SOGGA predicts that Bi substituting for Se (next to 3 Cd and 1 Ga) in AgCd2GaS2Se2 (Cm) (1 in 8) (remark: doubtful: it includes the strain energy of another functional's geometry) has a substitutional energy of 2.17 eV.

HSE06 predicts that the neutral Ta_{W} defect (next to 1 S and 5 Se) in S3Se5TaW3 (Cm) (24-atom host supercell) has an electronic density of states near the Fermi level (within about 0.4 eV) of 0.330 states/eV per atom.

PBEsol gives a (101) slab of Br6SeTl2 (I4/m) (thickness t = 11.8 Å) an E_surf of 0.05 J m-2.

HSE06 predicts that the H_{O} defect (1-fold site) in F3O4PSn3 (P1) (1 out of 12) has a substitutional energy of 4.98 eV.

HSE06 gives the neutral Ga_{Al} defect in AlGaSe3 (R3c) (supercell size: 30 atoms, reference: pure elements) (remark: doubtful: it includes the strain energy of another functional's geometry) a ΔEf of 1.09 eV.

optB88-vdW gives the (100) surface of In10Sn4Bi (I4/m) (11.2 Å film) (remark: doubtful: it includes the strain energy of another functional's geometry) an E_surf of 0.44 J m-2.

EV93 predicts that Ag5Pd3 (Cmmm) has an electronic density of states near the Fermi level (within about 0.4 eV) of 0.387 states/eV per atom.

r2SCAN+SOC gives the neutral V_{Hf} defect (next to 2 C and 2 N) in C2Hf8N3 (C2/m) (26-atom host supercell) an electronic density of states near the Fermi level (within about 0.4 eV) of 0.437 states/eV per atom.

PET-MAD-S 1.6 (machine-learned potential) gives SiTaTi (P4/nmm) a lowest zone-center optical phonon frequency (negative if imaginary) of 90.23 cm-1.

PBEsol gives Zr10MoW (P-1) a speed of sound (longitudinal, polycrystalline) of 4.449 km/s, an isotropic aggregate VS of 2.231 km/s and an elastic-constant Debye temperature TD of 270.6 K.

HSE12s predicts that a (110) slab of Bi2MgNi2Zr (I-42d) (thickness t = 4.4 Å) has a theoretical minimum direct energy gap of 0.675 eV.

r2SCAN predicts that a (311) slab of L12 Pd3Ti (thickness t = 5.8 Å) has an electron work function of 4.37 eV.

vdW-DF-cx predicts that the neutral V_{Pd} defect (site 2 of 4) in Pd9YZr2 (P4/mmm) (supercell size: 24 atoms, reference: pure elements) (remark: doubtful: it includes the strain energy of another functional's geometry) has a ΔEf of 2.55 eV.

SevenNet-l3i5 (machine-learned potential) gives AgAl3Co2 (P4/mmm) an incompressibility of 118 GPa.

HISS gives NbPd3Zn2 (P4/mmm) an electronic density of states near the Fermi level (within about 0.4 eV) of 0.319 states/eV per atom.

PET-MAD-S 1.6 (machine-learned potential) predicts that Sc10Ag8TlCd (I4/mmm) has an average volume per atom of 20.5 Å³ per atom.

HSE06 gives the neutral V_{Sc} defect (next to 8 Mg and 6 Sc) in CaMg5Sc4 (P4/mmm) (supercell size: 40 atoms, reference: pure elements) (remark: doubtful: it includes the strain energy of another functional's geometry) a ΔEf of 1.56 eV.

rMS-RPBEl predicts that the (010) surface of Rb2LiAs (Cmcm) (12.3 Å film) has a theoretical bandgap energy of 0.00 eV.

PBEsol gives Br2CsIn (C2/c) a shortest interatomic distance of 2.962 Å.

PET-OMat-S (machine-learned potential) gives MnNb2Ta2 (I4/mmm) a lowest zone-center optical phonon frequency (negative if imaginary) of 62.83 cm-1.

PBEsol gives In4Mg5Pd4 (I4/m) an average volume per atom of 19.5 Å³ per atom.

HSE06 gives a (010) film of Pd6YZn5 (thickness ≈ 12 Å, indexed as {110} in the underlying tetragonal cell, Pt substituted for the outermost Pd) an electronic density of states near the Fermi level (within about 0.2 eV) of 0.326 states/eV per atom.

LDA gives a sheet of MoS4Ti (Cm) (layer count 2) an IP of 6.35 eV.

GAM predicts that AcF6Ga (R-3m) has an electron band mass of 0.48 m0.